DFT results

| Compound | Symmetry | Method | Root-mean-square Fermi speed ⟨v_F²⟩^(1/2) [10⁵ m/s] |
|---|---|---|---|
| Ba5Ge3 | I4/mcm | DFT (r2SCAN) | 2.86 |